First-principles data

compound, system, theory, remark, harmonic wavenumber [cm-1]
a-SiO2 surface at a coverage of 4.1 OH/nm², "band of the O-H stretch of OH bonded to Hf and Si (one mode per cell) at the reacting site before the step O-H* + (O)2HfCl2* → (O)3HfCl* + HCl (earlier: HfCl4 binds at O-H and loses Cl as HCl, then the grafted group loses Cl as HCl to another O-H), 1.5 nm² per periodic cell", GGA-PBEsol, "such values missed their lab check in r2SCAN+rVV10; one small patch, and a learned potential made the glass", 3455